We ran GGA-PBEsol on CrMo3Ru2 in R-3m (remark: without LO-TO splitting) and found that its highest Γ-point phonon frequency is 398 cm^-1.